{"formula": "PbCu(OH)4", "sg": "Pc", "xc": "r2SCAN+rVV10", "density [g/cm³]": 5.48, "energy above competing phases [meV/atom]": 41, "cohesive energy [eV/atom]": 3.81}